Calculated properties

With MACE-MPA-0 (machine-learned potential), we obtain for Co₂NiSi₂ (P3m1, #156) an elastic modulus C11 of 157.0 GPa, an elastic modulus C12 of 158.4 GPa, an elastic modulus C13 of 127.7 GPa, an elastic modulus C33 of 194.4 GPa and an elastic modulus C44 of 67.88 GPa.
Calculations on Sc2Ti2Ir3 (R-3m) (+3% uniaxial strain along [1-100]) with SG4 yield a mean density of states in a window of roughly ±0.2 eV centred on E_F of 0.466 states/eV per atom.
With r²SCAN, we obtain for Pb₆CdTe₇ (I4/mmm, #139) an electron effective mass of 0.19 m_e.
Calculations on C₂H₇N₃O₂ (P-1, #2) with DD-PBE0 yield a computed VBM–CBM gap of 7.0 eV.
Calculations on MoNb₂AlC₃ (R3m, #160) with r²SCAN yield a mean density of states in a window of roughly ±0.2 eV centred on E_F of 0.326 states/eV per atom.
Calculations on CrWN₂ (Pmm2, #25) (+1.6% (001) biaxial strain) with r2SCAN+rVV10 yield a mean density of states in a window of roughly ±0.2 eV centred on E_F of 0.671 states/eV per atom and a mean Fermi velocity ⟨v_F⟩ of 3.203 10⁵ m/s.
Calculations on MgCd₂Zn₄Te₇ (R3m, #160) (under 2 GPa) with PBEsol yield a computed VBM–CBM gap of 0.9 eV.
With SevenNet-0+D3(BJ) (machine-learned potential), we obtain for BeCdGeO₄ (I-4, #82) a volume per atom of 12 A^3/atom.
Calculations on ZrMnNi₄Te₆ (Pm, #6) with r2SCAN+rVV10 (remark: doubtful) yield a magnetization M of 0.1 μB/atom.
With HSE06, we obtain for Mn5CoNi (R3m) (-1% biaxial strain in the (0001) plane) a computed VBM–CBM gap of 0.0 eV.
With PBEsol, we obtain for AgTaO3 (Pm-3m) an elastic modulus C44 of 57.87 GPa, a Poisson's ratio (Voigt–Reuss–Hill average) of 0.318, a speed of sound (longitudinal, polycrystalline) of 6.159 km s⁻¹, a transverse acoustic velocity v_T in polycrystalline form of 3.179 km s⁻¹ and a Debye temperature from elastic wave velocities of 458.6 K.
With r²SCAN, we obtain for FePt₂Ni (P4/mmm, #123) (-1.5% (001) biaxial strain) a mean density of states in a window of roughly ±0.2 eV centred on E_F of 0.572 states/eV per atom, a mean Fermi velocity ⟨v_F⟩ of 4.519 10⁵ m/s, an electron spin polarization in an energy window around E_F of -51.63 %, a largest on-site spin moment of 3.483 Bohr magnetons, a strain energy per atom of 6.253 meV per atom and a direction-averaged in-plane stress σ_ip (positive for tension) of -5.171 GPa.